Computed values

Calculations on CoRh (Pmmn) with optB88-vdW yield a net magnetic moment μ of 0.92 μ_B/atom.